DFT results

DFT (PBEsol) predicts that a thin film exposing the (11$\bar{2}$0) face of ZnSiCS (film thickness ~8 Å, plane indexed on the ordered lattice, Te replacing the outermost S atoms) has a mean nearest-neighbour distance of 1.998 Å, a thickness between the outermost atoms of 8.660 Å and a nearest-neighbor distance between a substituted site and the rest of the film of 2.502 Å.